DFT results

crystal & space group & system & method & remark & result \\
\hline
loss of neutral Cr from gas-phase Cr(PF₃)⁺ to give PF₃⁺ & - & - & ωB97M-V//ωB97X-D3(BJ) & not checked against measurements & energy of dissociation at 0 K 5.45 eV \\
cubic nickel monoaluminide (NiAl) & #221 & freestanding 1.21-nm-thick (110)-oriented thin film, 6-atomic-layer slab, ordered F adsorption on the top side at a coverage of 8.6 × 10¹⁴ atoms/cm² & PBEsol on rescaled r2SCAN geometries & this method missed its lab check on elements' work functions & electron work function W, mean of the top and bottom sides 5.03 eV \\
gas-phase dissociative electron attachment e⁻ + AuMe(PF3) → AuMe + PF3⁻ & - & - & PBE0-D3(BJ)//ωB97X-D3(BJ) & not checked against measurements & Eth (thermochemical, 0 K) 1.73 eV \\
an isolated pair of neutral Sc and Au atoms & - & lowest electronic state found, head-on collision, by centre-of-mass energy & scalar-relativistic r2SCAN & not checked against measurements & r_min(E = 1 eV) 1.839 angstrom; r_min(E = 3 eV) 1.753 angstrom; r_min(E = 10 eV) 1.578 angstrom; r_min(E = 30 eV) 1.356 angstrom; r_min(E = 100 eV) 1.094 angstrom; r_min(E = 300 eV) 0.863 angstrom \\